First-principles data

monoclinic LaY3S6 (30-1) in P2_1/m by r2SCAN+rVV10 → surface energy 0.76 J/m2
trigonal Hf6C (0001) in P-31m by DFT (r2SCAN) → surface energy 2.06 J/m2
La5Au2 in C2/c, (201) surface by DFT (r2SCAN) (remark: perhaps lowered by a distortion) → surface energy 0.88 J/m2
tetragonal ThGeSe (001) in I4/mmm by DFT (r2SCAN) → surface energy 0.41 J/m2
orthorhombic Ag2BiO3 (112) in Pnn2 by DFT (r2SCAN) (remark: may be polar) → surface energy 0.66 J/m2
orthorhombic Ga2Al4O8(O2) in Pnnm, (110) facet by DFT (r2SCAN) → surface energy 1.14 J/m2
hexagonal Tm3NiRhIn4 (12-31) in P-6, spin-unpolarized by r2SCAN+rVV10 → surface energy 1.52 J/m2
tetragonal Ag6Zn7 (112) in I4/mmm by DFT (r2SCAN) → surface energy 0.98 J/m2
tetragonal strontium nickel tungstate (001) in I4/m by r2SCAN+U → surface energy 1.34 J/m2
SnAsSe in Pnna, (001) surface by r2SCAN+rVV10 → surface energy 0.15 J/m2
tetragonal NaAlSe2 (100) in I4/mcm by DFT (r2SCAN) → surface energy 0.19 J/m2
Sr(IO3)2·H2O in P21/c, (11-1) surface by DFT (r2SCAN) → surface energy 0.27 J/m2
C15 ZrCo2 in Fd-3m, (111) surface by DFT (r2SCAN) → surface energy 2.43 J/m2
hexagonal Mg2Zr3O8 (0001) in P6_3mc by DFT (r2SCAN) (remark: may be polar) → surface energy 1.00 J/m2
monoclinic Ba6AgO2 (201) in C2/m by DFT (r2SCAN) (remark: perhaps lowered by a distortion) → surface energy 0.31 J/m2
trigonal Y2ZrN3 (10-12) in P-3m1 by DFT (r2SCAN) → surface energy 1.27 J/m2
tetragonal In4SnSe8 (210) in P-4 by r2SCAN+rVV10 → surface energy 0.59 J/m2
HfZrO4 in P21/c, (10-1) surface by r2SCAN+rVV10 → surface energy 1.63 J/m2
orthorhombic Zr3O3N2 (110) in Cmcm by r2SCAN+rVV10 → surface energy 1.26 J/m2
Cu2CdSiTeSe3 in Cm, (010) surface by DFT (r2SCAN) → surface energy 0.49 J/m2
Ca2Sb2O7 in Imma, (110) surface by r2SCAN+rVV10 → surface energy 1.51 J/m2
orthorhombic NbV2B4 (015) in Immm by DFT (r2SCAN) → surface energy 3.13 J/m2
HfNi2Si3 in I4/mmm, (118) surface, no spin by DFT (r2SCAN) → surface energy 2.11 J/m2
monoclinic ScHf3Si4 (010) in Pm by DFT (r2SCAN) → surface energy 1.76 J/m2